We ran HSE on Ta2SiC [R-3m, no. 166] and found that its volume is 13.9 Å³ per atom.

When LiK2AgO2 [I4/mmm] is calculated with PET-OMat-S (machine-learned potential), the volume is 20.5 Å³ per atom.

We ran TM on NbRbS3 [Amm2, no. 38] and found that its volume is 24.2 Å³ per atom.

When ZrLaBa2O6 [C2/m, no. 12] (external pressure of 12 GPa) is calculated with r²SCAN, the volume is 15.4 Å³ per atom.